Computed values

Q: What does PBE give for B substituting for N (next to 2 Sc and 4 Zr) in Zr3ScN4 [Pm-3m] (1 in 16)?
A: The D(E) averaged from about 0.4 eV below to about 0.4 eV above EF is 0.279 states/eV per atom.

Task: estimate the r2SCAN result for Bi_Se in a sheet of HfNbSSeTe₂ (1 in 6).
Answer: D(E) averaged from about 0.4 eV below to about 0.4 eV above EF 0.432 states/eV per atom

Q: What does LDA give for neutral V_N (site 3 of 4) in N₅Ti₈ [P-4m2, no. 115] (26-atom cell)?
A: The D(E) averaged from about 0.4 eV below to about 0.4 eV above EF is 0.639 states/eV per atom.

Task: estimate the PBEsol result for Zr substituting for Th in ThBiSe [P4/nmm] (1 in 8) (remark: doubtful).
Answer: D(E) averaged from about 0.4 eV below to about 0.4 eV above EF 0.634 states/eV per atom

Q: What does r2SCAN give for C₃Ge₂Si₅ [R3m, no. 160]?
A: The D(E) averaged from about 0.4 eV below to about 0.4 eV above EF is 0.164 states/eV per atom.

Q: What does r2SCAN+rVV10 give for Ag_Au in eta-AuSn₄ [Ccce, no. 68] (25% Ag)?
A: The D(E) averaged from about 0.4 eV below to about 0.4 eV above EF is 0.385 states/eV per atom.

Task: estimate the PBE result for WNbO4 [P-421m].
Answer: D(E) averaged from about 0.4 eV below to about 0.4 eV above EF 0.386 states/eV per atom

Q: What does PBE give for MoN₂W [Pmm2, no. 25]?
A: The D(E) averaged from about 0.4 eV below to about 0.4 eV above EF is 0.505 states/eV per atom.